Calculated properties

compound	symmetry	method	ρ_calc [g/cc]	decomposition energy (negative if stable) [meV/atom]	E_coh [eV per atom]
Sr4Y2Se12P2	P-1, #2	r2SCAN	4.21	114	4.12